Simulation summary

[r2SCAN+rVV10] C15H11ClO2 (space group P-1, #2): elastic tensor component C45 = -0.7 GPa, elastic tensor component C46 = -0.5 GPa, elastic tensor component C56 = 0.2 GPa
[r2SCAN with spin–orbit coupling] ScS2H (space group Cmc2_1, #36): spin splitting of the valence band = 0.00 meV, conduction band spin-splitting energy = 0.00 meV
[r2SCAN] V4SnS8 (space group F-43m, #216): electron DOS mass m_de = 1.2 m_e, N_C (300 K) = 3.1e+19 per cm³, CB1–CB2 separation within the CBM spin channel = 0.37 eV, m_h* = 5.6 m_e, m_dh* = 9.7 m_e, effective DOS N_v (T = 300 K) = 7.6e+20 per cm³
[r2SCAN] Sn6V6Nb (space group P6/mmm, #191): ρλ along the worst axis = 31.7 ×10⁻¹⁶ Ω m², degree of spin polarization of the current = 11 %
[r2SCAN] MgPd4Cu (space group C2/m): average QTAIM atomic volume of Mg = 5.1 Å³, average QTAIM atomic volume of Pd = 17.5 Å³, average QTAIM atomic volume of Cu = 11.8 Å³
[r2SCAN] Ca2MgRuO6 (space group P21/c): 3d-projected local density of states at the Fermi level per eV per calcium atom = 0.054, 4d-projected local density of states at the Fermi level per eV per ruthenium atom = 1.51, 2p-projected local density of states at the Fermi level per eV per oxygen atom = 0.39
[r2SCAN+rVV10] Cr2SeSBr2 (space group Pmm2, #25): E_f = -1.0 eV atom⁻¹
[r2SCAN] UAg2O2F4 (space group C2/m, #12): volume per atom = 14 A^3/atom
[r2SCAN] Sn3Rh9Zr3Si2 (space group P-62m, #189): average QTAIM atomic volume of Zr = 13.3 Å³, average QTAIM atomic volume of Rh = 18.3 Å³, average QTAIM atomic volume of Sn = 16.6 Å³, average QTAIM atomic volume of Si = 10.5 Å³
[r2SCAN] Ni2Co (space group P2_1/m, #11): electric field gradient V_zz at Co = 1.57 ×10²¹ V/m², EFG asymmetry parameter η at the Co site = 0.34, Co quadrupolar coupling constant C_Q (absolute value) = 15.9 MHz, highest Co NQR frequency = 3.37 MHz
[r2SCAN] Bi2RuSc6 (space group P-62m, #189) (remark: metallic, and in good metals electrons carry most of the heat): bulk/shear modulus ratio = 1.88, longitudinal sound velocity v_L = 4.50 km/s, transverse acoustic velocity = 2.51 km/s, mean sound speed = 2.79 km/s, Debye temperature θ_D = 292 K, κ_ph,min = 0.65 W/(m K)
[r2SCAN] BaAgO2 (space group P4/mmm): unscreened free-carrier plasma energy ħω_p = 4.26 eV, smallest principal value of unscreened ħω_p = 0.40 eV, ħω of the lowest plasmon = 2.36 eV, interband transition threshold = 1.45 eV, transparency bandwidth above the plasmon resonance = 0.00 eV, fraction of incident sunlight absorbed by an opaque specimen = 55 %